GW (G0W0@PBE) run on ZnTe (zinc telluride) finished: computed smallest direct gap = 2.269 eV [observed: band gap 2.3 eV (bulk)]